Ru(0001) with adsorbed NH2NH by rev-vdW-DF2 => net Bader charge on the adsorbate -0.27 e, work function change on adsorption (one adsorbate per 1.02 nm²) -1.00 eV, highest harmonic wavenumber of the adsorbate 3354 cm-1
NH3 on the fully Ge–H terminated Ge(111) surface, coverage 0.80 per nm², intact by r²SCAN+rVV10 => net Bader charge on the adsorbate 0.00 e, vacuum level shift on adsorption -0.39 eV
MoOBr2 adsorbed on C-precovered Mo(110) with 8.9 C atoms per nm², 1.12 nm² cell by rev-vdW-DF2 (remark: the surface itself rearranges; the layer rearranges into a higher form than its reference, and a lower one may exist; an adsorbed state may be short-lived; the layer has a lower arrangement that the search missed; may include a further rebuilding of the surface) => net Bader charge on the adsorbate -1.00 e, work function change on adsorption -0.02 eV, highest harmonic wavenumber of the adsorbate 621 cm-1
NbCl5 adsorbed on Si(100)-(2×1), with one OH and one H on each dimer, and every OH on the same side of the row, coverage 0.85 per nm², intact by r²SCAN+rVV10 => net Bader charge on the adsorbate -0.13 e, vacuum level shift on adsorption 0.66 eV
NH adsorbed on F-precovered Rh(111) with 13.9 F atoms per nm², 1.01 nm² cell by rev-vdW-DF2 => net Bader charge on the adsorbate -0.30 e, work function change on adsorption -0.57 eV, highest harmonic wavenumber of the adsorbate 3271 cm-1
CoCp2 adsorbed on a free sheet of graphene, coverage 0.77 per nm², intact by r²SCAN+rVV10 => net Bader charge on the adsorbate 0.25 e, work function change on adsorption -1.45 eV, magnitude of the adsorbate's Hirshfeld spin moment 0.71 μB
AlI3 adsorbed on the mixed aluminum/nickel-terminated (110) face of NiAl already carrying 12.8 aluminum adatoms per square nanometer, 0.94 nm² cell by rev-vdW-DF2 => net Bader charge on the adsorbate -0.92 e, work function change on adsorption 0.44 eV, highest harmonic wavenumber of the adsorbate 302 cm-1
CNH2 on Si-terminated NbSi2(10-12) by rev-vdW-DF2 (remark: the surface itself rearranges) => net Bader charge on the adsorbate -1.23 e, work function change on adsorption (one adsorbate per 1.53 nm²) -0.42 eV, highest harmonic wavenumber of the adsorbate 3414 cm-1
adsorbed cyclic CCHCHCHCH on the NiSi(111) surface exposing both Ni and Si by rev-vdW-DF2 => net Bader charge on the adsorbate -1.21 e, work function change on adsorption (one adsorbate per 1.16 nm²) -0.50 eV, highest harmonic wavenumber of the adsorbate 3130 cm-1
adsorbed HfCl4 on β-Si3N4(0001) with surface densities of 6.0 nm⁻² OH and 6.0 nm⁻² NH, coverage 0.67 per nm², intact by r²SCAN+rVV10 (remark: the surface is metastable, as it has a lower form; a bond of the surface opens) => net Bader charge on the adsorbate -0.13 e, vacuum level shift on adsorption 0.44 eV
HfCp2Me2 adsorbed on TiN(111), with a full layer of NH in the places of the next N, coverage 1.08 per nm², intact by r²SCAN+rVV10 (remark: an idealized termination) => net Bader charge on the adsorbate -0.01 e, work function change on adsorption 0.28 eV
N2H4 adsorbed on fluorinated α-Al2O3(0001), with 15.3 bridging F per nm², coverage 0.73 per nm², intact by r²SCAN+rVV10 => net Bader charge on the adsorbate 0.03 e, vacuum level shift on adsorption -0.40 eV